- H2 adsorbed on Mo(110) precovered with 3.6 Br per nm², 1.12 nm² cell: optB88-vdW//rev-vdW-DF2 (remark: the same calculation in rev-vdW-DF2 missed its lab check on clean surfaces) adsorbate binding energy (negative = attractive) -0.33 eV
- NH3 adsorbed on Ru(0001) precovered with 0.6 cymene per nm², 1.59 nm² cell, cymene: p-cymene: optB88-vdW//rev-vdW-DF2 (remark: the same calculation in rev-vdW-DF2 missed its lab check on clean surfaces) adsorbate binding energy (negative = attractive) -1.02 eV
- AlCl3 on 4H-SiC(0001) terminated by one OH group per surface Si atom, coverage 1.02 × 10¹⁴ cm⁻², molecular state: rev-vdW-DF2//r²SCAN+rVV10 (remark: not checked against measurements; an idealized termination; counts from the monomer, though the vapour can be largely dimers) electronic adsorption energy ΔE_ads, exothermic negative -1.51 eV
- N2 adsorbed on a β-Si3N4(0001) surface terminated with 6.0 NH2 nm⁻² and 6.0 NH nm⁻², coverage 0.67 × 10¹⁴ cm⁻², molecular state: RPBE-D3//r²SCAN+rVV10 (remark: not checked against measurements) electronic adsorption energy ΔE_ads, exothermic negative -0.14 eV
- acetic acid adsorbed on fluorinated α-Al2O3(0001), with 15.3 bridging F per nm², coverage 0.73 × 10¹⁴ cm⁻², molecular state: ωB97M-V//r²SCAN+rVV10 (remark: not checked against measurements) electronic adsorption energy ΔE_ads, exothermic negative -0.31 eV
- SiMe3Cl adsorbed on diamond(100)-(2×1), with one H on each dimer atom, coverage 0.99 × 10¹⁴ cm⁻², molecular state: HSE06-D3//r²SCAN+rVV10 (remark: not checked against measurements) electronic adsorption energy ΔE_ads, exothermic negative -0.40 eV
- AuMe3(PMe3) adsorbed on bare Cu(111), coverage 0.67 × 10¹⁴ cm⁻², molecular state: r²SCAN+rVV10 (remark: this method missed its lab check) electronic adsorption energy ΔE_ads, exothermic negative -1.29 eV
- CH3OH adsorbed on the Si-terminated C54 TiSi2(111) surface: r²SCAN+rVV10//rev-vdW-DF2 (remark: the same calculation in rev-vdW-DF2 missed its lab check) adsorbate binding energy (negative = attractive) -0.56 eV, reaction energy to form it from the gases CH4, H2O and H2 0.72 eV
- SiH2(NEt2)2 adsorbed on α-quartz SiO2(0001) with 9.7 geminal silanols per nm², coverage 0.70 × 10¹⁴ cm⁻², molecular state: rev-vdW-DF2//r²SCAN+rVV10 (remark: the same calculation in r2SCAN+rVV10 missed its lab check) electronic adsorption energy ΔE_ads, exothermic negative -0.72 eV
- SiMe3(NHSiMe3) adsorbed on bare RuAl(110), coverage 1.00 per nm², intact: r²SCAN+rVV10 (remark: this method missed its lab check; at best metastable, as a reacted form is lower in r2SCAN+rVV10) electronic adsorption energy ΔE_ads, exothermic negative -1.19 eV
- H2 adsorbed on Rh(111) precovered with 2.5 (EtCp) per nm², 1.57 nm² cell: r²SCAN+rVV10//rev-vdW-DF2 (remark: the same calculation in rev-vdW-DF2 missed its lab check on clean surfaces; an adsorbed state may be short-lived; it may split as it lands; the slab's lower magnetic state isn't used) adsorbate binding energy (negative = attractive) -0.05 eV
- N2O adsorbed on Ir(111) precovered with 2.9 CH2CHCH2 per nm², 1.03 nm² cell: r²SCAN+rVV10//rev-vdW-DF2 (remark: the same calculation in rev-vdW-DF2 missed its lab check on clean surfaces) adsorbate binding energy (negative = attractive) -1.11 eV, shift in adsorption energy vs. the clean surface (positive if weaker) -0.37 eV
- CH3CHCH2 adsorbate on a Mo/Si-terminated (110) slab of tetragonal MoSi2: r²SCAN+rVV10//rev-vdW-DF2 (remark: the same calculation in rev-vdW-DF2 missed its lab check) adsorbate binding energy (negative = attractive) -1.41 eV, E_form using CH4 gas and H2 gas as references 1.76 eV
- HNEt2 adsorbed on Si(100)-(2×1), with one OH and one H on each dimer, and every OH on the same side of the row, coverage 0.85 × 10¹⁴ cm⁻², molecular state: RPBE-D3//r²SCAN+rVV10 (remark: not checked against measurements) electronic adsorption energy ΔE_ads, exothermic negative -0.86 eV
- CH3C(CH2)NH2 adsorbed on Ni/Si-terminated NiSi(111): rev-vdW-DF2 (remark: this method missed its lab check) adsorbate binding energy (negative = attractive) -2.31 eV, reaction energy to form it from the gases CH4, NH3 and H2 0.93 eV
- Hf(OMe)4 adsorbed on W(110), with half a layer of O in threefold hollows (2×1), coverage 0.88 × 10¹⁴ cm⁻², molecular state: vdW-DF2 (remark: not checked against measurements; counts from the monomer, though the vapour can be largely dimers) electronic adsorption energy ΔE_ads, exothermic negative -1.64 eV